{"formula": "HfPb2", "sg": "Cmcm", "xc": "LAK", "remark": "doubtful: it includes the strain energy of another functional's geometry", "formation energy per atom [eV/atom]": 0.3}
{"formula": "titanium niobium carbide TiNbC", "sg": "P3m1", "case": "1 + 1 superlattice", "xc": "DFT (r2SCAN)", "formation energy per atom [eV/atom]": -0.7}
{"formula": "Nb2Te2S", "sg": "C2/m", "xc": "WC", "remark": "doubtful: it includes the strain energy of another functional's geometry", "formation energy per atom [eV/atom]": -0.7}
{"formula": "Mn-Fe-Ni-Ga compound MnFeNi4Ga2", "sg": "P4/mmm", "xc": "mBEEF", "remark": "doubtful: it includes the strain energy of another functional's geometry", "formation energy per atom [eV/atom]": -0.4}
{"formula": "Ni-Pt-Au-Ag compound NiPtAu2Ag4", "sg": "Pc", "case": "2 + 2 superlattice", "xc": "MACE-MPA-0 (machine-learned potential)", "formation energy per atom [eV/atom]": 0.1}
{"formula": "AgAlGaS3Br", "sg": "Pm", "case": "2 + 2 superlattice", "xc": "MS2", "remark": "doubtful: it includes the strain energy of another functional's geometry", "formation energy per atom [eV/atom]": -0.8}
{"formula": "Sr2Ag2Bi2Se3S3", "sg": "P-1", "case": "2 + 2 superlattice", "xc": "DFT (r2SCAN)", "formation energy per atom [eV/atom]": -1.0}
{"formula": "molybdenum tungsten oxide MoWO6", "sg": "P3", "case": "2 + 2 superlattice", "xc": "DFT (r2SCAN)", "formation energy per atom [eV/atom]": -2.1}